Simulation summary

When Si on Zn's site in ZnTe (F-43m) (neutral, Si relaxed off the site, like an interstitial beside a vacancy) is calculated with HSE06, the on-site force constant of Si along the softest direction is 4.1 eV/Å², the on-site IFC of Si (intermediate axis) is 6.7 eV/Å² and the on-site force constant of Si along the stiffest direction is 6.7 eV/Å². We ran HSE06 on r²SCAN geometries on an O atom (bonded to 3 In and 1 Ga; to 4 In without the defect; 1.91 Å from the defect) at an O vacancy (charge +2; the missing O was bonded to 1 In and 2 Ga; nearest metals In at 2.3 Å, Ga at 2.3 Å, Ga at 2.4 Å, In at 2.9 Å and In at 3.4 Å) in amorphous In-Ga-Zn-O (In:Ga:Zn = 3:2:1) (remark: such values missed their lab check; a learned potential made the glass; includes a lasting rearrangement of the glass) and found that its ¹⁷O NMR quadrupolar coupling parameter C_Q is -2.57 MHz. When a C-for-N substitution paired with a Mg-for-B substitution in BN (F-43m, #216) (charge 0, atom: B with 1 C at 1.55 Å and 3 N at 1.56 to 1.60 Å, 1.5 Å from the defect) is calculated with HSE06 ΔSCF on r²SCAN geometries (remark: such values missed their lab check, which had only other elements), the change in boron 1s binding energy from its perfect-crystal value is -0.33 eV. When ZrO2 (polar orthorhombic Pca2₁) doped with Zn on 3.12% of the cation sublattice and charge-balanced by vacancies on 1.56% of O sites ((111) thin film, in-plane biaxial strain -2%, one Zr31ZnO63 quasirandom supercell, homogeneous ferroelectric switching along the polar/spacer layer-exchange path) is calculated with LDA (remark: not checked against measurements), the ferroelectric switching barrier is 37.7 meV per formula unit, the energy of the switched state referenced to the as-built state, dopants staying on the same sites is 29.3 meV per formula unit and the c-axis spontaneous polarization, half the polarization change on switching is 55.1 μC cm⁻². We ran DD-PBE0 on HSE06 geometries on a Se-for-O substitution in β-Ga2O3 (C2/m, #12) (charge +1, spin 1/2, on the O site with 3 Ga at a mean 1.91 Å, about C1 symmetry, nucleus: Ga with 5 O at 1.92 to 2.14 Å and 1 Se at 2.40 Å, 2.4 Å from the atom with the most spin) (remark: this charge is never the stable one) and found that its e²qQ/h for ⁶⁹Ga is -14.0 MHz and its spin density integrated over the atom's Voronoi cell is 0.000 electrons. We ran HSE06 ΔSCF on r²SCAN+rVV10 geometries on a C atom (in C5H7O2; bonded to O and 2 C; one of 2 alike) of reacted acetylacetone (enol) (split into C5H7O2 (on In) and H (on O)) on fluorinated bixbyite In2O3(111) surface (3.4 bridging F/nm²) (coverage = 0.56/nm2) (remark: not checked against measurements; other products may be lower) and found that its C 1s core-level shift (CLS) vs. C bonded to O and 2 C in gas-phase Hacac (C–O 1.25 Å, C–C 1.43–1.50 Å) is -0.54 eV. We ran r2SCAN on near-interface Si dangling bond (N3 backbonds) + SH, Si3N4 on polar GaN (1.0 Å deep in a-Si3N4 on N-face GaN (000-1), interface 2) (remark: one site in one model; the site was built around H, so may be tight; a lower structure may be missing; the passivant also bonds to other atoms; a nearby site is lower; a lower state of another sort isn't counted; not checked against measurements) and found that its Eb (positive if bound) relative to an isolated SH radical at fixed charge 0 is 2.80 eV and its SH removal energy to a free SH radical with EF at the GaN conduction-band minimum is 2.80 eV. When a Ga vacancy with added 2 H near the interface of Si3N4 on the polar faces of Al0.25Ga0.75N (3.2 Å into the Al0.25Ga0.75N from interface 1, the metal face, (0001), of Al0.25Ga0.75N against Si3N4) is calculated with HSE06 (remark: one site in one model; the defect moves or rebonds away from this site; not checked against measurements), the energy gained on binding 2 isolated hydrogen atoms, Fermi level at the VBM of Al0.25Ga0.75N is 7.34 eV. When an O atom (bonded to 4 In; 4.00 Å from the defect) at an O vacancy holding one H (charge +1; as H on metal; the missing O was bonded to 1 In, 2 Ga and 1 Zn; nearest metals Ga at 1.8 Å, Zn at 1.8 Å, In at 2.2 Å, Ga at 2.9 Å and In at 3.7 Å) in amorphous In-Ga-Zn oxide (In:Ga:Zn = 2:1:1) is calculated with r2SCAN (remark: not checked against measurements; a learned potential made the glass; without the cell's charged background, about 0.2 eV higher per unit of positive charge; with the core hole its sign may differ), the ΔEB(O 1s, initial state) with respect to the pristine-film O average is 0.17 eV and the defect-induced initial-state shift in the O 1s binding energy of the same atom is -0.03 eV. When HNEt2 adsorbed on bare monoclinic HfO2(-111) (coverage 0.76 per nm², intact) is calculated with RPBE-D3//r²SCAN+rVV10, the adsorption energy (negative if bound) is -1.45 eV. When a Ga atom (with a share of the trapped electrons; neighbours O at 1.88, 1.89 and 1.93 Å; nearest metal Zn at 2.51 Å; 1.76 Å from the defect) at an O vacancy (charge 0; the missing O was bonded to 2 In and 1 Ga; nearest metals Zn at 1.5 Å, Ga at 1.8 Å, In at 2.2 Å, In at 2.4 Å and In at 3.7 Å) in amorphous In-Ga-Zn-O (In:Ga:Zn = 1:2:1) is calculated with LAK on r²SCAN geometries (remark: such values missed their lab check; a learned potential made the glass), the quadrupole interaction constant C_Q of the ⁷¹Ga nucleus is 16.5 MHz and the quadrupolar asymmetry is 0.72. When a Si dangling bond (backed by two Si and one Ge, a model of the Pb1 centre) with added S near the interface of SiO2 on biaxially strained Si0.75Ge0.25(001) (in-plane lattice constant of Si) (in the Si0.75Ge0.25, 1.0 Å away from interface 1) is calculated with HISS (remark: one site in one model; the site was built around H, so may be tight; a lower structure may be missing; the passivant also bonds to other atoms; its rebonding leaves an atom further out short of a bond; its depth differs with its charge; not checked against measurements), the S binding energy at fixed charge state q = +1 (free-atom reference, positive = bound) is 4.29 eV, the S binding energy at fixed charge state q = 0 (free-atom reference, positive = bound) is 4.14 eV, the S binding energy Eb (free-atom reference, EF at the Si0.75Ge0.25 VBM, positive = bound) is 4.24 eV and the Eb vs. free S atom (EF = Ev + Eg/2 in Si0.75Ge0.25, > 0 if bound) is 4.14 eV. We ran TASK on a Si vacancy near the interface of pseudomorphic Si0.75Ge0.25 on Si(001) (3.4 Å into the Si from interface 1) (remark: one site in one model; a nearby site is lower; a lower state of another sort isn't counted; the same calculation in HSE06 missed its lab check) and found that its 0/-1 trap level above the Si0.75Ge0.25 valence band edge is 0.36 eV. When Al on Ge's site next to a vacancy of O in rutile GeO2 (P42/mnm) (charge 0, spin 1/2, about C2v symmetry, nucleus: Ge with 6 O at 1.86 to 1.93 Å, 3.41 Å from the atom with the most spin) is calculated with HSE06 (remark: this charge is never the stable one; the isotropic part lacks core polarization), the germanium-73 hyperfine tensor eigenvalue closest to zero is -35.4 MHz, the principal HFCC A(⁷³Ge), intermediate in magnitude is -35.5 MHz and the ⁷³Ge principal hyperfine coupling constant (largest in magnitude) is -40.0 MHz. We ran HISS on a Ta-for-In substitution in cubic InP (F-43m, #216) (overall spin moment 0 μB when the defect charge is +2, 1 μB when it is +1) (remark: this method missed its lab check) and found that its (+/2+) level relative to the valence band maximum is 0.57 eV and its (+/2+) level's depth below the conduction band minimum is 1.16 eV. When 2H-MoTe2 (space group P63/mmc) with I replacing 1% of the Te atoms (2.6×10²⁰ cm⁻³) (neutral dopants periodically arranged in the layered bulk, cell fixed to the undoped r2SCAN+rVV10 one, spin-orbit interaction omitted) is calculated with r²SCAN on r²SCAN+rVV10 geometries (remark: not checked against measurements), the height of the K conduction valley above the conduction band minimum, undoped host is 0.138 eV, the doping-induced change in the K conduction-valley energy relative to the CBM is 0.010 eV, the energy of the K valence-band valley below the valence-band maximum in the undoped host is 0.071 eV and the change on doping in the depth of the valence valley at K below the valence band edge is -0.005 eV. We ran harmonic transition-state theory on RPBE//rev-vdW-DF2 on the reaction cyclo[CH(SiCl3)CHCHCHCH]* → cyclo[CH(SiCl2)CHCHCHCH]* + Cl* on Si-terminated ZrSi2(021) (axes c < a < b) (remark: DFT didn't follow the whole path) and found that its log10(kf/s⁻¹) at 200 °C is -4.7, its log10(kf/s⁻¹) at 300 °C is -1.8, its log10(kf/s⁻¹) at 400 °C is 0.3, its log10 of the site-normalized backward rate constant in s⁻¹ at unit coverages, 300 °C is -6.1 and its log10 of the reactive uptake coefficient per gas-surface collision at T = 300 °C is -21.4. When gaseous Hf(CH2SiMe3)Cl3 (name: trichloro(trimethylsilylmethyl)hafnium) is calculated with binary-encounter-Bethe (BEB) theory on G0W0 levels//ωB97X-D3(BJ) (remark: not checked against measurements), the peak electron-impact TICS is 30.3 Å² and the electron kinetic energy at the ionisation cross-section peak (E_peak) is 68 eV. When one Nb atom on a free-standing octahedral (1T) PtS2 monolayer missing one S atom from the upper face and a nearest S atom from the lower face is calculated with HSE06+rVV10 on r²SCAN+rVV10 geometries (remark: not checked against measurements; may not be converged; the empty opening is metastable; at its deepest site the atom has taken the place of one Pt, which it pushed off; a lower state that displaces an atom of the sheet isn't counted), the barrier to cross the sheet from its most stable binding site is 1.56 eV. We ran LC-ωPBE-D3(BJ)/SMD//B3LYP-D4 on the aqueous cleavage of the Si-N bond of Si(NH2)2(OH)-NHSiH3 (a cluster model of silicon nitride) by acid hydrolysis with H3O⁺ (2 further explicit waters, etchant at 1 mol/L, an alternative to the lowest path found, associative path) (remark: this method missed its lab check; the vibrations don't confirm a saddle; ωB97M-V's Si-N barriers are far below those from measured etch rates) and found that its activation free energy at 25 °C (largest rise from the reactants or any earlier minimum) is 72.6 kJ mol⁻¹. We ran rev-vdW-DF2//r²SCAN+rVV10 on the etch step (*Si)(*SiH)2SiCl + HF(g) → (*Si)(*SiH)SiClF + *SiH2 (HF breaking the Si-Si chain bond) on Si(110), with one H on each top Si atom (1.25 nm² cell) (remark: r2SCAN+rVV10 missed its lab check on barriers) and found that its intrinsic activation barrier (referenced to the adsorbed reactants) is 2.02 eV, its transition-state energy minus the sum of the isolated reactant energies is 1.80 eV and its back-reaction barrier is 1.52 eV. We ran r²SCAN ΔSCF on HSE06 geometries on an O atom (bonded to 1 H at 0.98 Å, 1 Ga at 1.91 Å and 1 Zn at 2.04 Å; bonded to the added H; 1.6 Å into the amorphous InGa3Zn2O8 from the interface) at Sn on Ga's site with added H (charge 0; 1.1 Å into the amorphous InGa3Zn2O8 from the interface) in a stack of a-Al2O3 on a-InGa3Zn2O8 (remark: atoms' shifts narrowly missed their lab check; one small model of the interface) and found that its O 1s CLS vs. mean BE inside defect-free a-InGa3Zn2O8 is 0.51 eV. We ran r²SCAN+rVV10 on the reaction TiCl4 → TiCl3* + Cl* (dissociative adsorption) on clean anatase (101) face of TiO2 (cell area 1.16 nm²) and found that its change in the supercell's outward dipole moment upon forming the adsorbed products from the surface before the step is -0.39 e Å. When a surface O atom (bonded to H and Ga, and to Ti of the adsorbate; 1.2 Å below the adsorbate-free surface's top heavy atom) beside the adsorbed product of the step O-TiCl3* + H2O → O-TiCl2(OH)* + HCl (earlier: TiCl4 binds at O-H and loses Cl as HCl) on amorphous InGaZnO4 surface at a coverage of 6.9 OH per nm² (coverage = 0.86/nm2) is calculated with r²SCAN on r²SCAN+rVV10 geometries (remark: one small patch, and a learned potential made the glass; the surface is metastable, as it has a lower form; the product may have lower forms), the ground-state Bader charge of O is -1.26 e and the Bader charge on core-ionised O, counting the hole's positive charge is -0.99 e.